With HSE06 ΔSCF on r2SCAN+rVV10 geometries, we obtain for a surface Al atom (bonded to 3 O, and to F of the adsorbate; 0.2 Å above the adsorbate-free surface's top heavy atom) beside reacted SiMe3F (split into C2H6FSi (on Al and O) and CH3 (on Al)) on Al2O3(0001) (α phase, clean surface) (0.73 nm⁻² coverage) (remark: its lab check passed, but had no case like this; its calibration, in a metal, may not carry over; other products may be lower) an EB(Al 2p3/2) (adsorbate-free surface E_vac = 0, calibrated to one experimental line) of 78.91 eV.
With transition-state theory on optB88-vdW//r2SCAN+rVV10 (no better than guessing on published processes), we obtain for the initial uptake of tricarbonyl(trimethylenemethane)ruthenium after the inhibitor acetylacetone (enol) (100 Pa; a layer with a one-molecule gap in each cell wherever it stays) on bare Mo(110) versus amorphous SiO2 with 4.1 OH per nm² (precursor at 10 Pa) (remark: r2SCAN+rVV10 missed its lab check on sticking probabilities; first steps on ideal surfaces, not a film's selectivity; one patch of a glass that a learned potential made; the limits are for a further step that takes 1 s or no time; the reference surface relaxed to a lower form; the slab has a lower form; this approach missed its lab check on selectivity; uptake on Mo(110) is rough) a lower estimate of log10 of the relative uptake rate, Mo(110) vs. SiO2, at T = 250 °C of -3.1, a lower estimate of log10 of the relative uptake rate, Mo(110) vs. SiO2, at T = 350 °C of -2.8, an upper estimate of log10 of the uptake rate on Mo(110) relative to SiO2 at 250 °C of -0.8 and an upper estimate of log10 of the uptake rate on Mo(110) relative to SiO2 at 350 °C of 1.1.
Calculations on CH3NC(CH3)(O)NCH3* decomposition to Me-amd* and O* over Cu(111) (Me-amd: N,N'-dimethylacetamidinate) with optB88-vdW//rev-vdW-DF2 (remark: not checked against measurements) yield a reaction energy for separately adsorbed reactants and products of -1.22 eV.
Calculations on the cleavage by aqueous HF2⁻ of the P–O bond in the PSG cluster model PO(OH)2-OPO(OH)2 (associative attack at 1 molar etchant, with 3 more water molecules included explicitly) with r2SCAN-D4/SMD//B3LYP-D4 (remark: this method missed its lab check; the change with temperature is unreliable) yield a log10 of the Eyring rate constant per bond (s⁻¹) at 80 °C and 1 M etchant of -0.7.
With RPBE//r2SCAN+rVV10, we obtain for the reaction Hf(NO3)4 → HfN4O12* (with its ring open) on Co(0001) (clean surface) (cell footprint 0.84 nm²) (remark: not checked against measurements) a reaction energy before product desorption, relative to the separated reactants, with the surface annealed of -1.25 eV.
Calculations on an O atom (bonded to 1 In and 3 Zn; 3.92 Å from the defect) at interstitial H (charge +1; as a hydroxyl; nearest metals In at 2.3 Å, Zn at 2.5 Å, In at 2.6 Å, In at 2.6 Å and In at 2.9 Å) in amorphous indium zinc oxide with an atomic In:Zn ratio of 1:1 with HSE06 on r2SCAN geometries (remark: such values missed their lab check; a learned potential made the glass) yield a nuclear quadrupole coupling constant C_Q of ¹⁷O of -1.27 MHz.
With DD-RSH-CAM, we obtain for the point defect Cu(C) in diamond (carbon) a Cu–C nearest-neighbour bond length for charge -1 of 1.76 angstrom, a Cu dopant offset from the lattice site at q = -1 of 0.09 angstrom, a Cu–C nearest-neighbour bond length for charge -2 of 1.77 angstrom and a Cu dopant offset from the lattice site at q = -2 of 0.04 angstrom.
Calculations on a C atom (in C3H6O2; bonded to 3 H and C) of reacted EtCOOH (inserted into a surface Si-Si bond) on OH/H-terminated Si(100)-(2×1) (one of each per dimer, all OH on the same side of the dimer row) (0.85 nm⁻² coverage) with r2SCAN+rVV10 (remark: other products may be lower) yield a carbon–hydrogen bond length of 1.09 angstrom, a d_C-C of 1.52 angstrom and a vertical offset Δz from the highest non-H atom of the pre-adsorption surface of 1.5 angstrom.
With RPBE//rev-vdW-DF2, we obtain for the elementary step SiI2OCH3* + * → CH3O* + SiI2* on Si-terminated TaSi2(10-12) a forward activation barrier from the adsorbed reactant of 0.10 eV.
With r2SCAN+rVV10, we obtain for cobalt ad-atom on a single freestanding sheet of 2H-phase MoTe2 (remark: the same atoms are lower as another defect; such values missed their lab check) a charge-state transition level (+1/0) referenced to the VBM of 0.53 eV, a charge-state transition level (+1/0) under the CBM of 0.65 eV, a CTL (+1/0) w.r.t. vacuum of -4.55 eV, a charge-state transition level (0/−1) referenced to the VBM of 1.28 eV, a charge-state transition level (0/−1) under the CBM of -0.11 eV and a CTL (0/-1) w.r.t. vacuum of -3.80 eV.
Calculations on the point defect S(O) in zirconium(IV) oxide (P42/nmc) with r²SCAN yield a Q_Bader(S), q = +6 of 2.52 e, a Q_Bader(S), q = +2 of -0.07 e and a Q_Bader(S), q = 0 of -1.15 e.
With B2GP-PLYP-D3(BJ)//ωB97X-D3(BJ), we obtain for the gas-phase dissociative ionization e⁻ + MeCHO → CH3CO⁺ + H + 2 e⁻ (parent molecule: acetaldehyde) (remark: this method's mean absolute error is over its lab check's limit) a minimum energy thermochemically required for the reaction at 0 K of 10.60 eV.
With RPBE, we obtain for Cu3/Ag(111) (most favorable adsorption geometry found, cluster unreacted with the surface) (remark: the same calculation in r2SCAN+rVV10 missed its lab check) a −E_form per atom of the adsorbed cluster, relative to isolated adatoms (positive = stable) of 0.22 eV, an E_detach (one atom to an isolated adatom) of 0.47 eV, an excess energy per atom relative to the bulk metal of 0.87 eV and an Eb = (E_slab + n E_atom − E_cluster/slab)/n of 2.17 eV.
With rev-vdW-DF2, we obtain for PH3* dissociation to PH2* + H* at the (110) surface of molybdenum (remark: this method missed its lab check; no saddle, as the path falls straight to the products; a reactant or product has no intact minimum; further bonds break past the saddle) an E_max(proposed path) − E(gas-phase reactant) of -1.69 eV.
Calculations on Zn on N's site in TiAlN2 (I41/amd) (an ordered alloy) with optB86b-vdW on r2SCAN geometries (remark: not checked against measurements) yield a defect formation energy of dissolved Zn, chemical potentials set by bulk Zn and N2 of 9.21 eV.
With rev-vdW-DF2, we obtain for the band of the bend of CH bonded to two C and Hf (mixed with the C-C stretch of CH bonded to two C and Hf; the highest in wavenumber of 5 such; 2 modes per cell) at the reacting site after the step N-H* + HfCp(NMe2)3 → N-Hf(C5H5)(NMe2)2* + HNMe2 on β-Si3N4(0001) (NH2: 6.0 nm⁻², NH: 6.0 nm⁻²) (cell covering 1.5 square nanometres) (remark: such values missed their lab check in r2SCAN+rVV10; the product may have lower forms) an intensity-weighted centroid of the harmonic frequencies of 1425 cm^-1.
Calculations on the reaction SiH2SiH2* → 2 SiH2* on Si/Ti-terminated C54-TiSi2(131) (axes a < b < c) with RPBE//rev-vdW-DF2 (remark: the saddle has no imaginary mode on a rigid slab; the barrier may be too low, as DFT didn't follow the whole path) yield a forward activation barrier from the adsorbed reactant of 0.26 eV.
With r²SCAN, we obtain for N on O's site in amorphous In-Zn oxide (In:Zn = 1:3) (at an O site originally bonded to Zn at 1.98 Å, Zn at 2.03 Å, Zn at 2.04 Å, In at 2.06 Å) (remark: a learned potential made the glass; not checked against measurements, and a related check on crystals missed; one site in one model) a charge-state transition level (+1/−1) referenced to the VBM of 0.51 eV.
With transition-state theory on r2SCAN+rVV10, we obtain for the reaction O-H* + MoOCl4 → O-MoCl4(OH)* on O-covered TiN(111) (1 ML O in the sites the next N layer would occupy), 1/3 of the O carrying H (A = 0.93 nm², P = 10 Pa) (remark: this method missed its lab check on sticking probabilities; includes a rearrangement of the surface) a log10 of the prefactor of the reaction from the adsorbed state in s⁻¹ at 250 °C of 13.1 and a decadic logarithm of the rate coefficient in s⁻¹ for reaction out of the adsorbed state at 250 °C of 11.0.
With rev-vdW-DF2, we obtain for the Ni/Si-terminated NiSi(111) slab with Cu substituted for one of its top-layer Si atoms (axis convention b < a < c) a Cu height above the topmost atoms of the clean surface of -0.01 angstrom, a Cu displacement from the ideal lattice site of 0.01 angstrom, a Cu–Si nearest-neighbour distance of 2.42 angstrom, a Cu–Ni nearest-neighbour distance of 2.42 angstrom, a Bader charge of the copper atom of 0.06 e and a largest shift in a host atom's position of 0.24 angstrom.
Calculations on the vacancy-mediated Al self-diffusion jump in Pt2Al3 (P-3m1) (initial site Al 1a, final site Al 2d, hop distance 3.04 Å, jump vector [0.33, 0.67, -0.35] in crystal coordinates) with RPBE (remark: not checked against measurements) yield an activation barrier for the jump of 0.75 eV and a migration energy of the reverse jump, Em,rev of 1.12 eV.
Calculations on the product complex of the gas-phase ligand exchange Al(CH3CH(CH3)O)(CH3)2 + AlH3 → AlH(CH3CH(CH3)O)(CH3) + AlH2(CH3) (multiplicity = 1) with ωB97X-D3(BJ) yield an Al–C distance (bond broken in the reaction) of 4.04 angstrom, an Al-C Mayer bond order (bond broken by the reaction) of 0.00, an Al–H distance (bond broken in the reaction) of 3.66 angstrom, an Al-H Mayer bond order (bond broken by the reaction) of 0.00, an Al-H internuclear distance for the bond formed in going from reactants to products of 1.59 angstrom and a Mayer bond order (MBO) of the Al–H bond created during the reaction of 0.97.
Calculations on monoclinic (P21/c) Hf0.5Zr0.5O2 with Zn on 3.12% of the cation sites and compensating vacancies on 1.56% of the O sites (clamped to the polar phase's (111) plane at 0% biaxial strain, in its own lowest orientation, one quasi-random Zr16Hf15ZnO63 cell) with GGA-PBEsol (remark: not checked against measurements; the monoclinic phase is strongly distorted) yield a smallest pseudocubic lattice constant of 5.066 angstrom, a bpc (apc ≤ bpc ≤ cpc) of 5.171 angstrom and a pseudocubic long-axis length of 5.385 angstrom.
With r²SCAN, we obtain for MoP (P-6m2) (remark: not checked against measurements) a bulk ballistic conductance per unit area along [1-100] at 300 K of 0.593 ×10¹⁵ S/m².